Calculated properties

Compound; Symmetry; System; Functional; DOS near E_F (about ±0.2 eV) [states/eV per atom]
TaWSe4; C2/m; sheet, 2-layer-thick film; DFT-PBE; 0.545
TaNbN2; P-6m2; (11-20) surface, 8.9 Å film; DFT-PBEsol; 0.375